DFT results

AlTi2B2 (P-6m2) by r2SCAN meta-GGA => V/N 12 Å^3/atom